Simulation summary

SnZnSeTe, neutral missing zinc atom in a sheet, 36-site supercell; HISS (remark: doubtful); ionization energy 6.52 eV
InGaPSb (Pmm2), (100)-oriented surface, 18.9 Å thick layer; rev-vdW-DF2; ionization energy 4.48 eV
KCN (Cc), (010)-oriented surface, 4.4 Å thick layer; LDA; ionization energy 6.67 eV
RhGaSe3, neutral missing gallium atom in a sheet, 20-site supercell; LDA; ionization energy 5.58 eV
W2S3Te (C2/m), 2D form, 4L; BEEF-vdW; ionization energy 4.51 eV
In4AlP5 (I-4m2), (100)-oriented surface, 6.1 Å thick layer; PBEsol; ionization energy 5.24 eV
CdHg2STe2 (Imm2), (100) surface, 6.7 Å film; PBEsol; ionization energy 5.02 eV
CsAuClF2 (C2/m), (100)-oriented surface, 9.4 Å thick layer; r2SCAN; ionization energy 6.05 eV